DFT results

crystal  case  theory  remark  result
near-interface N vacancy in SiO2/Si3N4  0.7 Å into the amorphous Si3N4 from interface 1  HSE06  one site in one model; a metastable level; the defect moves or rebonds away from this site; this method missed its lab check  transition level above valence band of amorphous Si3N4 (+1/0) 3.44 eV
vacant N site near the boundary between non-crystalline Al2O3 and non-crystalline Si3N4  5.2 Å into the amorphous Si3N4 from interface 2, at a site bonded to 3 Si  r2SCAN  one site in one model; one charge is only metastable; the same calculation in HSE06 missed its lab check  transition level above valence band of amorphous Si3N4 (+2/+1) -0.13 eV